Simulation summary

formula, method, remark, thermochemical threshold energy at 0 K [eV]
the gas-phase dissociative ionization e⁻ + NiHCl → NiH + Cl⁺ + 2 e⁻, B2GP-PLYP-D3(BJ)//ωB97X-D3(BJ), not checked against measurements; spin-contaminated, 16.66